Computed values

We ran r2SCAN meta-GGA on Ni3Ta5Ba (space group #12) and found that its calculated density is 10.44 g/cm3, its energy above the convex hull of competing phases is 108 meV/atom, its crystal binding energy relative to isolated atoms is 6.32 eV atom⁻¹ and its total DOS at the Fermi energy is 1.00 per eV per atom.

When ScCu3O3 (space group #2) is calculated with r2SCAN meta-GGA, the calculated density is 5.22 g/cm3, the energy above the convex hull of competing phases is 66 meV/atom and the crystal binding energy relative to isolated atoms is 5.10 eV atom⁻¹.

When In2FeSiSe6 (space group #2) is calculated with r²SCAN+rVV10, the calculated density is 5.35 g/cm3, the energy above the convex hull of competing phases is 89 meV/atom and the crystal binding energy relative to isolated atoms is 3.61 eV atom⁻¹.

When MoTaHfSe6 (space group #149) is calculated with r²SCAN+rVV10, the calculated density is 7.38 g/cm3, the energy above the convex hull of competing phases is 27 meV/atom, the crystal binding energy relative to isolated atoms is 5.19 eV atom⁻¹ and the total DOS at the Fermi energy is 0.16 per eV per atom.

When ZrCu2GeO6 (space group #2) is calculated with r2SCAN meta-GGA, the calculated density is 6.11 g/cm3, the energy above the convex hull of competing phases is 86 meV/atom and the crystal binding energy relative to isolated atoms is 5.34 eV atom⁻¹.

When NiCrC (space group #62) is calculated with r2SCAN meta-GGA, the calculated density is 7.21 g/cm3, the energy above the convex hull of competing phases is 83 meV/atom, the crystal binding energy relative to isolated atoms is 5.17 eV atom⁻¹ and the total DOS at the Fermi energy is 0.47 per eV per atom.

We ran r2SCAN meta-GGA on LaHf4Mo2 (space group P4/nmm) and found that its calculated density is 11.29 g/cm3, its energy above the convex hull of competing phases is 89 meV/atom, its crystal binding energy relative to isolated atoms is 5.79 eV atom⁻¹ and its total DOS at the Fermi energy is 1.12 per eV per atom.

When In2Pd2Co2Zr3Sb (space group #119) is calculated with BEEF-vdW, the calculated density is 8.04 g/cm3 and the total DOS at the Fermi energy is 0.58 per eV per atom.

We ran r²SCAN+rVV10 on RhYLa2O6 (space group #7) and found that its calculated density is 6.86 g/cm3, its energy above the convex hull of competing phases is 27 meV/atom and its crystal binding energy relative to isolated atoms is 6.68 eV atom⁻¹.

We ran r²SCAN+rVV10 on TaAl2ZnS6 (space group #74) and found that its calculated density is 4.40 g/cm3, its energy above the convex hull of competing phases is 55 meV/atom and its crystal binding energy relative to isolated atoms is 4.76 eV atom⁻¹.

We ran r2SCAN meta-GGA on Pd3B2 (space group #194) and found that its calculated density is 9.50 g/cm3, its energy above the convex hull of competing phases is 236 meV/atom, its crystal binding energy relative to isolated atoms is 4.95 eV atom⁻¹ and its total DOS at the Fermi energy is 0.33 per eV per atom.

When rock-salt iron mononitride is calculated with r2SCAN meta-GGA, the calculated density is 6.16 g/cm3, the crystal binding energy relative to isolated atoms is 4.65 eV atom⁻¹ and the total DOS at the Fermi energy is 0.11 per eV per atom.

When Mo8O21 (space group C2) is calculated with r²SCAN+U, the calculated density is 4.35 g/cm3 and the energy above the convex hull of competing phases is 68 meV/atom.

When SnV2 (space group #139) is calculated with r2SCAN meta-GGA, the calculated density is 7.43 g/cm3, the energy above the convex hull of competing phases is -32 meV/atom and the crystal binding energy relative to isolated atoms is 4.37 eV atom⁻¹.

Experimentally, Nb4Si (hexagonal) has a density of 8.01 g/cm³ (theoretical density). When Nb4Si (space group R-3) is calculated with DFT (PBEsol), the calculated density is 8.04 g/cm3 and the total DOS at the Fermi energy is 0.85 per eV per atom.

When MoO (space group P41) is calculated with r2SCAN meta-GGA, the calculated density is 7.96 g/cm3, the energy above the convex hull of competing phases is 107 meV/atom and the crystal binding energy relative to isolated atoms is 5.71 eV atom⁻¹.